DFT results

Compound	Space group	Case	Functional	Remark	Result
rhombohedral BaPdNiZn	R3m, #160	lanthanum substituting for barium, site fraction 1/8	r2SCAN+SOC	-	average DOS within approximately ±0.4 eV of the Fermi level 0.528 states/eV per atom
hexagonal SrMg6Zn4	P-6m2, #187	lead substituting for magnesium (12-fold site), site fraction 1/18	r²SCAN	-	average DOS within approximately ±0.4 eV of the Fermi level 0.341 states/eV per atom
BaMgPt2In	I-4m2	-	HSE	-	average DOS within approximately ±0.4 eV of the Fermi level 0.407 states/eV per atom
tetragonal HfNb2VC4	I4/mmm, #139	neutral niobium on the hafnium site, 32 atoms/cell	r²SCAN	-	average DOS within approximately ±0.4 eV of the Fermi level 0.420 states/eV per atom
hexagonal Ag2V3S6Te	P-62m, #189	nitrogen substituting for sulfur (4-fold site), doped with 16.7% nitrogen	LDA	-	average DOS within approximately ±0.4 eV of the Fermi level 0.514 states/eV per atom
orthorhombic Cu2SnTe3	Imm2, #44	lead substituting for copper, site fraction 1/10	r²SCAN	-	average DOS within approximately ±0.4 eV of the Fermi level 0.261 states/eV per atom
hexagonal CuNiO2	P63/mmc, #194	cobalt substituting for nickel, site fraction 1/8	vdW-DF-C09	-	average DOS within approximately ±0.4 eV of the Fermi level 0.485 states/eV per atom; electron spin polarization in an energy window around EF 61.90 %; net spin magnetic moment per cell 6.508 Bohr magnetons; maximum site-projected spin moment 0.823 Bohr magnetons
tetragonal MnFePt4Ga2	P4/mmm, #123	-	r2SCAN+rVV10	-	average DOS within approximately ±0.4 eV of the Fermi level 0.404 states/eV per atom; electron spin polarization in an energy window around EF -44.45 %; maximum site-projected spin moment 4.037 Bohr magnetons
orthorhombic Mg6Ga5Al	Immm, #71	-	r²SCAN	-	average DOS within approximately ±0.4 eV of the Fermi level 0.318 states/eV per atom
rhombohedral Sr3SbO6	R-3, #148	-	TM	-	average DOS within approximately ±0.4 eV of the Fermi level 0.844 states/eV per atom
InAl3B4As8	Cm	S substituting for As (site 6 of 8), 1 in 24	GGA-PBEsol	doubtful: it relaxed to a cell whose proportions differ from the given one's by over 8%	average DOS within approximately ±0.4 eV of the Fermi level 0.138 states/eV per atom
B2 TiRu	-	-	HSE	-	average DOS within approximately ±0.4 eV of the Fermi level 0.172 states/eV per atom
orthorhombic Co2AuSn	Pmmm, #47	indium substituting for gold, 25% In-doped, +1% (100) epitaxial strain ({110} in tetragonal indexing)	GGA-PBEsol	-	average DOS within approximately ±0.4 eV of the Fermi level 1.135 states/eV per atom; electron spin polarization in an energy window around EF -26.43 %; net spin magnetic moment per cell 2.422 Bohr magnetons; maximum site-projected spin moment 0.344 Bohr magnetons
trigonal Sr3Si5	P31m, #157	tin substituting for silicon (8-fold site), site fraction 1/15	MS-B86bl	-	average DOS within approximately ±0.4 eV of the Fermi level 0.296 states/eV per atom
tetragonal MnAu4Ag	P4/mmm, #123	-	r²SCAN	not the ground state	average DOS within approximately ±0.4 eV of the Fermi level 0.303 states/eV per atom; electron spin polarization in an energy window around EF -14.82 %; maximum site-projected spin moment 4.332 Bohr magnetons
tetragonal Sr2MgAg	P4/mmm, #123	tin substituting for magnesium, site fraction 1/8	GGA-PBEsol	-	average DOS within approximately ±0.4 eV of the Fermi level 0.748 states/eV per atom